We ran RPBE//r²SCAN+rVV10 on the reaction ZnEt* → Zn* + Et* (further dissociation; following ZnEt2 → ZnEt* + Et*; the grafted Zn is bonded to three Mo of the surface) on bare Mo(110) (1.12 nm² cell) (remark: not checked against measurements) and found that its activation barrier is 0.67 eV and its reverse barrier is 0.59 eV.
We ran ωB97M-V//r²SCAN+rVV10 on the reaction O-H* + PH3 → O-PH2* + H2 on dehydrated surface of amorphous SiO$_2$ bearing strained, exposed Si centers and 1.4 free OH groups per square nanometer (surface cell area 1.45 nm²) (remark: r2SCAN+rVV10 missed its lab check on barriers; one patch of a glass that a learned potential made; other bonds change too; the slab has a lower form) and found that its activation barrier (from the adsorbed state) is 3.31 eV and its transition-state energy (relative to the separated reactants) is 2.76 eV.
We ran HSE06-D3(BJ)//r²SCAN+rVV10 on the etch step *SnF + HCl(g) → *SnF-Cl + H (on 1 F) (HCl splitting its H-Cl bond) on fluorine-covered rutile SnO$_2$(110) slab with 4.7 atop and 4.7 bridge-site F atoms per nm² (1.29 nm² supercell) (remark: not checked against measurements; sensitive to the slab's thickness) and found that its activation barrier (from the adsorbed state) is 1.29 eV and its transition-state energy (relative to the separated reactants) is 0.96 eV.
When the reaction Hf(NMe2)4 → C8H23HfN4* + H* (by C-H scission, on the surface's metal atoms; Hf(NMe2)4 = tetrakis(dimethylamido)hafnium) at a full inhibitor layer of aniline (bound by aniline → C6H6N* + ½ H2; 4.5 per nm²) on bare TiN(100) slab (surface cell area 1.78 nm²) is calculated with optB88-vdW//r²SCAN+rVV10 (remark: not checked against measurements; from a constrained structure, not a true saddle; its electronic state is in doubt), the activation barrier (from the adsorbed state) is 3.45 eV.
We ran rev-vdW-DF2//r²SCAN+rVV10 on the reaction F* + H* → HF(g) (recombinative desorption) at the two atoms of one dimer (Si-F and Si-H) on H-terminated Si(001)-2×1 (except at the reaction site) (cell area 2.36 nm²) (remark: r2SCAN+rVV10 missed its lab check on barriers; the saddle may be that of another motion) and found that its activation barrier is 2.67 eV, its reverse barrier (from the adsorbed products) is 0.00 eV and its overall barrier (largest rise from any state to a later one, desorption included) is 2.95 eV.
When the reaction Ge2H6(g) → Ge2H5* + H* (dissociative adsorption) at the two atoms of one dimer (bare Ge and bare Ge) on otherwise H-covered Si(001)-2×1 (2.36 nm² cell) is calculated with HSE06-D3(BJ)//r²SCAN+rVV10 (remark: r2SCAN+rVV10 missed its lab check on barriers), the activation barrier (from the adsorbed state) is 0.58 eV, the transition-state energy (relative to the separated reactants) is -0.13 eV, the reverse barrier is 2.17 eV and the overall barrier (largest rise from any state to a later one) is 0.58 eV.
When the ligand transfer F* + HCl → Cl* + HF, which hands Cl to the added Al atom (originally bonded to 5 F) on defective α-AlF$_3$(01-12) surface with one AlF$_3$ added as an ad-unit (1.92 nm² supercell) is calculated with RPBE//r²SCAN+rVV10 (remark: r2SCAN+rVV10 missed its lab check on barriers; a higher saddle may lie on the way; the barrier may be largely the molecule's release from another site), the activation barrier (from the adsorbed state) is 1.19 eV, the transition-state energy (relative to the separated reactants) is 0.85 eV and the reverse barrier (from the adsorbed products) is 0.57 eV.
When the reaction GaH(g) + H* → GaH2* (insertion in a surface bond) at a surface N atom on H-terminated GaN(000-1) (75% H coverage of the top-layer atoms, lateral cell area 1.05 nm²) is calculated with rev-vdW-DF2//r²SCAN+rVV10 (remark: not checked against measurements), the activation barrier (from the adsorbed state) is 1.25 eV, the transition-state energy (relative to the separated reactants) is -0.08 eV and the reverse barrier is 1.28 eV.
We ran RPBE//r²SCAN+rVV10 on the reaction O-H* + SiMe2(NMe2)2 → O-SiMe2(NMe2)* + HNMe2 (first ligand exchange) on hydroxylated α-Al2O3(0001), with 15.3 bridging OH per nm² (1.37 nm² cell) (remark: r2SCAN+rVV10 missed its lab check on barriers) and found that its activation barrier (from the adsorbed state) is 2.56 eV, its transition-state energy (relative to the separated reactants) is 3.15 eV, its reverse barrier (from the adsorbed products) is 2.84 eV and its overall barrier (largest rise from any state to a later one, desorption included) is 3.15 eV.
When the etch step CH3Cl(g) → CH3 (on 1 N) + Cl (on 1 Si), with the surface's N-Si parted (CH3Cl breaking its C-Cl bond) on clean (10-10)-oriented β-Si$_3$N$_4$ surface (cell area 1.32 nm²) is calculated with rev-vdW-DF2//r²SCAN+rVV10 (remark: not checked against measurements), the activation barrier (from the adsorbed state) is 0.50 eV, the transition-state energy (relative to the separated reactants) is -0.66 eV and the reverse barrier is 3.38 eV.
When the ligand transfer F* + GeCl4 → Cl* + GeFCl3, which hands Cl to a top Hf atom (originally bonded to 6 F) on (100) HfF$_4$ (1.52 nm² supercell) is calculated with HSE06-D3(BJ)//r²SCAN+rVV10 (remark: r2SCAN+rVV10 missed its lab check on barriers), the activation barrier (from the adsorbed state) is 0.70 eV, the transition-state energy (relative to the separated reactants) is 0.10 eV, the reverse barrier (from the adsorbed products) is 0.42 eV and the overall barrier (largest rise from any state to a later one, desorption included) is 0.92 eV.
We ran rev-vdW-DF2//r²SCAN+rVV10 on the etch step *AlF + *F → AlF2(g) (the Al is an adatom, and takes F from the terrace) on Al(111) with 8.2 F per nm² on its terrace (1.10 nm² cell) (remark: not checked against measurements; other bonds change too) and found that its activation barrier (from the start of the path) is 0.04 eV and its reverse barrier (from the adsorbed products) is 0.58 eV.
We ran HSE06-D3(BJ)//r²SCAN+rVV10 on the reaction Br* + H* → HBr(g) (recombinative desorption) at an atom of a step's edge and a top atom bonded to it (Si-Br and C-H) on H-covered 4H-SiC(000-1) with bilayer steps, apart from the reacting sites (2.62 nm² supercell) (remark: r2SCAN+rVV10 missed its lab check on barriers; the saddle may be that of another motion) and found that its activation barrier is 3.71 eV, its reverse barrier (from the adsorbed products) is 0.10 eV and its overall barrier (largest rise from any state to a later one, desorption included) is 4.07 eV.
We ran r²SCAN+rVV10 on the reaction EtSH → SEt* + H* (by S-H scission; EtSH = ethanethiol) on amorphous HfO$_2$ with 6.7×10¹⁴ OH/cm² (surface cell area 1.19 nm²) (remark: this method missed its lab check on barriers; one patch of a glass that a learned potential made; other bonds change too) and found that its activation barrier (from the adsorbed state) is 0.37 eV and its transition-state energy (relative to the separated reactants) is -0.59 eV.
We ran rev-vdW-DF2 on r²SCAN+rVV10 geometries on the reaction Si-O + H2 → Si-H + H-O of one molecule with one Si-O bond in organosilicate glass (SiCOH) with CH2 as a quarter of its bridges (modelled as Si32C16O48H32) (at the bond with the lowest transition state found) (remark: barely checked against measurements; the glass is a bond-switching model; probably about 0.2 eV too low, to judge by coupled cluster on molecules) and found that its activation barrier (from the molecule's lowest state beside the bond) is 2.24 eV.
When the reaction Ru(cymene)(chd) → C16H21Ru* + H* (by C-H scission; Ru(cymene)(chd) = (1,3-cyclohexadiene)(p-cymene)ruthenium) on OH-terminated a-WO$_3$ (4.1 OH/nm²) as a model for tungsten native oxide (surface cell area 1.46 nm²) is calculated with rev-vdW-DF2//r²SCAN+rVV10 (remark: r2SCAN+rVV10 missed its lab check on barriers; a lower path may exist; an electron probably moves on adsorption; one patch of a glass that a learned potential made; the adsorbed molecule is an ion), the activation barrier (from the adsorbed state) is 1.49 eV.